DFT results

Fe_3 on TiN(111):O, with O in all sites of the next N layer, lowest flat-lying form
functional: r2SCAN+rVV10
remark: an idealized termination
shortest Fe-Fe distance within the cluster: 2.26 Å
shortest distance to a surface O atom: 1.89 Å
net Bader charge on the cluster: 1.98 e
net Hirshfeld spin moment on the cluster: 10.2 μB
adhesion energy against the free cluster frozen in this shape (positive if bound): 4.67 eV